DFT results

r2SCAN predicts that the Σ9 (221)[1-10] symmetric tilt grain boundary in diamond-cubic Si (remark: from thin grains and few k-points, so it can be tenths of an eV off) has an energy of the highest occupied state relative to the bulk valence-band top of -0.06 eV and a lowest unoccupied level relative to the bulk conduction band minimum of 0.08 eV.